DFT results

[PBEsol] AuLaS₂ (Pc, monoclinic), As on the S site (next to 2 Au), 1/16 substitution (remark: doubtful: this method may have relaxed the cell to another structure than the given one): substitutional energy = 1.68 eV